Formula; System; Functional; Calculated band gap [eV]
antiperovskite Sc3AlC; on the lattice of Sc3PbC; PBEsol; 0.00